Simulation summary

| crystal | symmetry | theory | R at λ = 450 nm [%] | R at λ = 550 nm [%] | R at λ = 633 nm [%] | R at λ = 650 nm [%] |
|---|---|---|---|---|---|---|
| Ca2YPd3 | Cmmm | DFT (r2SCAN) | 42 | 62 | 71 | 72 |